DFT (r2SCAN) gives the asymmetric 32° grain boundary (-3 -2 3)/(-1 -3 8) in θ-CuAl2 (remark: may depend on the cell's size) an excess volume per area of 0.08 Å.